Compound, Space group, System, Functional, Remark, Result
RuMgO4, P2/c, "(010) surface plane, 4 O termination above 2 Ru, from the bulk band edges", r2SCAN, -, electron affinity χ 6.23 eV
2H-SnS2, P-3m1, S on Sn's site, r2SCAN+rVV10 with HSE06 band edges, further charges may be stable, emission linewidth at 300 K for electron capture by the +1 charge state 0.30 eV
Mn, I-43m, "(211) surface plane, 6 Mn termination above 2 Mn and, on the other side, Mn termination above 3 Mn", r2SCAN, -, average surface energy 1.58 J m-2; tensile surface stress averaged over both faces and all in-plane directions 1.5 N/m
Bi5RbTe8, C2/m, "tellurium vacancy, site 4i at 0.07 0 0.67, in the growth that favours it most", r2SCAN+rVV10 with HSE06 band edges, further charges may be stable, formation energy for E_F in the middle of the band gap 0.97 eV
beta-Mo2HfO8, -, -, r2SCAN, -, NN Mo–O separation 1.68 Å; NN Hf–O separation 2.11 Å
GaN, -, complex of the gallium self-interstitial and a calcium-for-gallium substitution, r2SCAN, -, metastable (1+/0) level relative to the valence band maximum 2.12 eV
Bi4Te0.75Se2.25, R-3m, statistically disordered mixed crystal, r2SCAN+rVV10, -, alloy mixing energy E_mix 6.6 meV atom⁻¹; regular-solution interaction parameter 0.082 eV per shared site; mass density 8.28 g/cc; excess volume relative to Vegard's law 0.6 %
Y4CN, Imma, "(110) surface plane, Y4CN termination above Y4CN", r2SCAN, -, outward shift δz of outer Y atoms with respect to mid-slab -0.06 Å; outward shift δz of outer N atoms with respect to mid-slab -0.20 Å; outward shift δz of outer C atoms with respect to mid-slab -0.15 Å
ceria (CeO2), Fm-3m, fluorine-for-oxygen substitution, HSE06, further charges may be stable, (1+/0) level relative to the valence band maximum 2.97 eV; (1+/0) level's depth below the conduction band minimum 0.54 eV
Sr3Ta6Si4O26, P-62m, "Ta on Si's site, in the growth that favours it most", r2SCAN with HSE06 band edges, further charges may be stable, formation energy at the VBM for charge state +1 -2.27 eV; formation energy at the VBM for charge state 0 2.23 eV
Ba3Bi2P4O16, C2/c, "potassium-for-barium substitution, site 8f at 0.22 0.06 0.77", r2SCAN with HSE06 band edges, further charges may be stable, ZPL energy for electron capture by the 0 charge state 4.00 eV; Franck–Condon relaxation energy on electron trapping by the 0 charge state 1.34 eV; mean phonon energy ħω for electron capture at q = 0 71 meV; classical CC-diagram barrier to nonradiative electron trapping by a defect of charge 0 1.33 eV; vertical emission energy for radiative electron capture by the 0 state 2.67 eV; emission linewidth at 300 K for electron capture by the 0 charge state 0.77 eV
MgZnS2, Pmc21, Li on Mg's site, r2SCAN with HSE06 band edges, -, number of singly occupied orbitals in the +1 charge state 0.00; number of singly occupied orbitals in the 0 charge state 1; number of singly occupied orbitals in the -1 charge state 0.00
K2NiF4-type Ca2SiO4, I4/mmm, "(110) surface, ending in half a plane of O over Ca2SiO2, from the bulk band edges", HSE06, -, electron affinity χ 0.90 eV
BiLa2, I4/mmm, "(101) surface plane, a half-occupied layer of La termination above La and Bi", r2SCAN+rVV10, -, surface energy 1.03 J m-2
ZrTe0.75Se2.25, P21/m, random alloy, r2SCAN+rVV10, -, ΔE_f -1.12 eV atom⁻¹
alpha-GeS, -, "(101) surface plane, a half-occupied layer of Ge termination above Ge and S", r2SCAN+rVV10, -, outward shift δz of outer Ge atoms with respect to mid-slab -0.68 Å
SnSeS, P6_3mc, "neutral selenium vacancy, Se-rich", r2SCAN+rVV10, -, energy of formation with atoms fixed at their unrelaxed positions 2.33 eV; Δμ_tot 0.0 Bohr magnetons
BeO, -, "interstitial titanium diffusion, wurtzite, q=+4", RPA+ on HSE06's orbitals, In r2SCAN another form that isn't compact lies up to 0.1 eV below the one that the barrier counts from; this method missed its lab check, activation energy for migration in the (0 0 1) plane 2.11 eV
Si, -, complex of an interstitial fluorine atom and a substitutional bismuth atom, HSE06, shallow levels aren't counted, highest stable charge state 2 e; lowest stable q 0 e
Sb2S2.25Se0.75, Pnma, statistically disordered mixed crystal, HSE06, -, "energy gap to the conduction band edge at the zone-boundary point k = (0.5, 0, 0) 1.94 eV; E_c(k ≈ (0.04, 0.28, 0.01)) − E_VBM 2.01 eV"
ScInB2O6, R-3, "tin-for-indium substitution, in the growth that favours it most", r2SCAN with HSE06 band edges, -, formation energy for E_F in the middle of the band gap -0.19 eV
ZrHfO4, Pc, "complex of the zirconium vacancy and a silicon-for-hafnium substitution, an ordered alloy", HSE06, Si_Hf–v_Zr(0) can rearrange into a lower defect; the host may rearrange around Si_Hf–v_Zr(0); Si_Hf–v_Zr can rearrange into a lower defect; v_Zr(0) can rearrange into a lower defect; the host may rearrange around v_Zr(0); v_Zr can rearrange into a lower defect, binding energy of the complex (positive means attraction) for Fermi level at the host's own trapped hole's level 0.07 eV; binding energy of the complex (positive means attraction) for neutral defects 0.76 eV
CoNbAs, Pnma, Si at infinite dilution, r2SCAN, it replaces As, E_sol at the solubility limit -0.21 eV; ΔV -2.2 Å³ per solute atom
InYF6, Fm-3m, fluorine self-interstitial, r2SCAN with HSE06 band edges, -, number of singly occupied orbitals in the 0 charge state 1; number of singly occupied orbitals in the -1 charge state 0.00